First-principles data

compound; symmetry; case; theory; remark; result
InAlO₃; R3c; neutral Al vacancy defect, 40-atom cell; PBEsol; -; "mean outward shift of the defect site's first shell of neighbours 0.172 Å; largest shift of a host atom 0.298 Å"
ordered W₀.₅Mo₀.₅SeTe; P3m1; Sb on the Se site (next to 3 Mo), 1 in 8; r2SCAN; -; "calculated widest gap near the Fermi level 0.646 eV; calculated gap between filled and empty levels 0.000 eV"
chalcopyrite BeSnAs₂(1 1 0) surface; -; 4.0 Å film; PET-MAD-S 1.6 (machine-learned potential); -; surface energy 0.71 J/m²
Mg₂AsI(11-20) surface; R3m; 6.6 Å film; LDA; doubtful: the cell's symmetry or starting geometry may have kept it from a lower structure; electron affinity 3.87 eV
alpha-NaS; -; Cl on the S site (site 2 of 2), 16.7% Cl; PBE; doubtful; "net spin moment of the cell 0.200 μB; largest spin moment on one atom 0.081 μB"
K2TiWO6; Amm2; -; revPBE; doubtful: the average over energy may be far from the value at the Fermi level itself, and can even change the other way; density of states within about 0.4 eV of the Fermi level 0.043 states/eV per atom
w-AlN(11-20) surface; -; 9.4 Å film; AM05; -; surface energy 2.52 J/m²
AgTaS3; Pnma; (001) surface, 12.3 Å film; PBEsol; -; "mean distance to the nearest neighbour 2.361 Å; distance between the film's outermost nuclei 10.26 Å; shortest distance between two atoms 2.241 Å"
Mo₃InTe₃; P6₃/m; -; PBEsol; without LO-TO splitting; highest zone-center phonon 272 cm⁻¹
Ni; -; (001) film, about 9 Å thick, with Pd for the outermost Ni; PBE; -; "density of states within about 0.2 eV of the Fermi level 1.493 states/eV per atom; spin polarisation near the Fermi level -65.78 %; largest spin moment on one atom 0.795 μB"
CaCuO₂; P4/mmm; neutral O vacancy defect, 32-atom cell, from the pure elements; SevenNet-0 (machine-learned potential); -; formation energy 2.04 eV
ordered Si₀.₅Ge₀.₅(11-20) surface; P3m1; 7.9 Å film, hydrogen-capped; PBE; -; surface energy relative to the bulk and H2 molecules 0.210 J/m²
HgCdTe2; P-4m2; -; PBE; -; volume 35.8 Å³ per atom
Ga3P2As; P3m1; -; HSE06@PBE; -; "calculated widest gap near the Fermi level 2.058 eV; calculated gap between filled and empty levels 2.058 eV"
Hf₅CN₄(1 1 0) surface; I4/m; 20.4 Å film; PBE; -; density of states within about 0.2 eV of the Fermi level 0.297 states/eV per atom
Cs₂O(11-20) surface; R-3m; 6.4 Å film; AM05; -; ionization energy 1.55 eV